DFT results

## orthorhombic Ca₃Mn₂N₂F₄ (No. 71)
r2SCAN results
density: 3.72 g/cm3
ΔE vs. competing phases: 35 meV per atom
atomisation energy per atom: 4.99 eV/atom